Simulation summary

compound	symmetry	case	functional	remark	result
ordered Hf<sub>0.5</sub>Ti<sub>0.5</sub>Si<sub>2</sub>	Amm2, no. 38	-	PET-OMAD-S (machine-learned potential)	-	volume per atom 15 A^3/atom
In2Ga2AlP5	R3m	-	r2SCAN meta-GGA	-	computed VBM–CBM gap 1.3 eV
Al4TeSeS2	-	neutral Se vacancy in a sheet, 32-atom cell	DFT (PBEsol)	doubtful	ionization potential 5.3 eV
O'3-NaNiO2	C2/m	(100) surface, 10.0 Å film	DFT (PBEsol)	-	magnetization M 0.2 Bohr magnetons per atom
FeCo8Se8	Fm-3m	-	DFT (PBE)	-	density of states N(E) averaged over approximately E<sub>F</sub> ± 0.4 eV 0.563 states/eV per atom
alpha-GeSe	Pnma, no. 62	-	rVV10	-	hole effective mass (harmonic mean over directions) 0.423 mₑ
Al<sub>3</sub>PAs<sub>2</sub>	P3m1, no. 156	neutral phosphorus monovacancy (V<sub>P</sub>), 24-atom cell, from the pure elements	DFT (PBE)	doubtful	formation energy 4.0 eV
BeAu	P2<sub>1</sub>3, no. 198	(001)-oriented surface, 11.6 Å film	DFT (PBEsol)	-	work function φ 4.8 eV